Simulation summary

compound & case & theory & remark & result \\
\hline
bare α-Al$_2$O$_3$ (0001) substrate & O atom (bonded to H and C; donating an H bond to O) of intact adsorbed hexafluoroacetylacetone (enol), 0.73 nm⁻² coverage & r²SCAN on r²SCAN+rVV10 geometries & at best metastable, as a reacted form is lower; a bond of the surface opens & net Bader charge of the oxygen atom in the ground state -1.21 e; Bader atomic charge q(O) in the core-hole final state, hole charge counted -0.72 e; extra electrons in the adsorbate's Bader volumes with the core hole relative to the ground state (overestimate of charge transfer) 0.17 \\
bare C54-TiSi2(001) & surface Ti atom (bonded to 8 Si, and to N of the adsorbate; 0.1 Å below the adsorbate-free surface's top heavy atom) beside reacted NO (split into N (on Si and Ti) and O (on Si and Ti)), coverage 0.64 per nm² & PBEsol ΔSCF on r²SCAN+rVV10 geometries & its lab check passed, but had no case like this; the thin slab distorts; the surface is metastable, as it has a lower form; other products may be lower & Ti 2p3/2 binding energy shift relative to the substrate peak 0.42 eV \\